PET-OMAD-S+D3(BJ) (machine-learned potential) gives 4H-SiC (P6_3mc) ((0001) plane strained biaxially by +2.4%, remaining dimensions unchanged) a lowest optical phonon at the zone centre (negative if imaginary) of 186.4 cm⁻¹.
PBEsol predicts that perovskite SrMoO3 (Pm-3m) has a density of states within about 0.2 eV of the Fermi level of 0.354 states/eV per atom.
PBE+D3(BJ) gives In3GaTe2Se2 (P3m1) (ε_[1-100] = +2%, uniaxial) a volume of 31.1 Å³/atom.
PET-OMat-S (machine-learned potential) predicts that InAlAs2 (R3m) (P = 8 GPa) has a volume of 23.7 Å³/atom.
r2SCAN predicts that Cu2HgSiTe4 (Ama2) has a mean electron mass of 0.07 m_e.
PBEsol+D3(BJ) predicts that MgHgS2 (P-4m2) has a calculated smallest direct gap of 1.189 eV.
GFN1-xTB (tight binding) predicts that SiGe (Imm2) ((100) biaxial strain, ε = -2.25%) has an energy relative to the unstrained cell of 10.93 meV/atom and a mean in-plane stress, positive in tension of -3.326 GPa.
PBEsol0 predicts that TiO2(B) (C2/m) has a calculated band gap of 4.99 eV. When it is measured, the band gap is 3.0 eV (TiO2 (B), n-type).